DFT results

Q: What does DFT (r2SCAN) give for an In atom (with a share of the trapped electrons; neighbours O at 2.16, 2.35, 2.35 and 2.64 Å; nearest metal Ga at 3.28 Å; 3.98 Å from the defect) at interstitial H (charge -1; as a hydroxyl; nearest metals In at 2.4 Å, Zn at 2.5 Å, Ga at 2.6 Å, Zn at 2.9 Å and In at 3.0 Å) in a-InGaZnO4 (remark: such values missed their lab check, which had only other elements; a learned potential made the glass; the structure isn't a minimum in HSE06; it may ionize in a larger cell; metals trap two of the electrons, and in HSE06 such forms are almost never as stable as charge +1)?
A: The quadrupole coupling constant C_Q of ¹¹⁵In is -188 MHz and the EFG tensor asymmetry is 0.53.

Task: estimate the DFT (r2SCAN) result for SiO2 (silicon(IV) oxide) (P3121) (α-quartz structure, in tension along [0001], other stresses relaxed) (remark: this method missed its lab check; in r2SCAN an instability sets in before the peak; the crystal gives way abruptly).
Answer: tensile σ_ideal (first true-stress peak) 82.6 GPa

Q: What does optB88-vdW//r2SCAN+rVV10 give for an inhibitor layer of acetic acid (bound by AcOH → C2H3O2* + ½ H2) on clean (0001) surface of ruthenium (1.57 nm² cell) (remark: r2SCAN+rVV10 missed its lab check on layers' densities and losses)?
A: The number of molecules per unit area at saturation (until sites run out or further molecules gain over 1.2 eV less than the first) is 7.6 molecules per nm².